DFT results

r²SCAN+D3(BJ) gives monoclinic SnGeSi [C2/m, no. 12] (remark: doubtful: it includes the strain energy of another functional's geometry) a heat of formation of 0.1 eV/atom.
PBEsol gives the (11-20) surface of MnZnTe2 [R3m] (6.5 Å film) (remark: not the ground state) an electron affinity of 4.5 eV.
PBEsol gives the (100) face of orthorhombic Ti2ZrHfN2 [Cmmm, no. 65] (10.4 Å film) an average distance from each atom to its closest neighbor of 2.110 Å, a film thickness t from the outermost nuclear positions of 9.428 Å and a shortest interatomic distance of 1.999 Å.
PET-OMat-S (machine-learned potential) gives substitutional Li on the Mg site in NiAs-type magnesium monosulfide (1 in 18) a substitutional energy of 0.3 eV.
HSE06 gives the (11-20) face of rhombohedral GaCuSTe [R3m, no. 160] (7.9 Å film) an electron affinity of 3.9 eV.
LDA gives the (11-20) surface of Rb2PdC2 [P-3m1] (10.9 Å film) a valence band maximum below the vacuum level of 2.7 eV.
PBE+D3(BJ) predicts that CdHgS2 [Pmn21] (remark: doubtful: it includes the strain energy of another functional's geometry) has a heat of formation of -0.4 eV/atom.
PBEsol gives monoclinic SnMg2SiN4 [P21, no. 4] a bulk elastic modulus of 147 GPa.
HSE06@PBE predicts that tetragonal CdMgTe2 [P-4m2, no. 115] has a calculated width of the largest electronic gap close to EF of 2.131 eV and a calculated HOMO-LUMO gap of 2.131 eV.
LDA gives the (101) face of ThCr2Si2-type Rh2BaAs2 [I4/mmm, no. 139] (3.8 Å film) an electron work function of 4.5 eV.
PW91 gives the (0001) surface of In2S3 [R-3c] (5.8 Å film) an electron affinity of 4.4 eV.
HSE06@PBE predicts that the (10-10) face of 6H-zinc(II) sulfide [P63mc, no. 186] (10.8 Å film) has a valence band maximum below the vacuum level of 5.8 eV. In experiments on ZnS (phase not stated), the ionisation energy is 7.5 eV (photothreshold).